Computed values

When Mn at the Ir position (Mn_{Ir}) (8-fold site) in Hf4Ir3Cu (space group I4/mmm) (1 in 12) is calculated with DFT (PBEsol), the density of states N(E) averaged over approximately E_F ± 0.4 eV is 0.590 states/eV per atom.
When Tl at the Ga position (Tl_{Ga}) (site 1 of 3) in Ba2AgGa4Ge3 (space group C222) (1 in 12) is calculated with SCAN+rVV10, the density of states N(E) averaged over approximately E_F ± 0.4 eV is 0.350 states/eV per atom.